Within r2SCAN+rVV10, CuGaTeSe in Cc is found to have a Te rms displacement from equilibrium along a, ⟨u_a²⟩^(1/2), at 298 K of 0.096 Å, a root mean square displacement (RMSD) of Te along the crystallographic b axis at 298 K of 0.098 Å, an rms vibrational amplitude of tellurium in the c direction at 298 K of 0.100 Å, a Se rms displacement from equilibrium along a, ⟨u_a²⟩^(1/2), at 298 K of 0.097 Å, a root mean square displacement (RMSD) of Se along the crystallographic b axis at 298 K of 0.099 Å and an rms vibrational amplitude of selenium in the c direction at 298 K of 0.096 Å.